{"formula": "amorphous InGaZnO4 (a-InGaZnO4)", "case": "O atom (bonded to 2 Ga and 1 Zn; 2.92 Å from the defect) at an O vacancy holding two H (charge 0; as two H on metals; the missing O was bonded to 2 Ga and 1 Zn; nearest metals Ga at 1.7 Å, Ga at 1.9 Å, Zn at 2.0 Å, Zn at 3.8 Å and In at 3.9 Å)", "xc": "r²SCAN", "remark": "such values missed their lab check; a learned potential made the glass", "¹⁷O quadrupolar coupling constant C_Q [MHz]": 4.87, "EFG asymmetry parameter η": 0.37}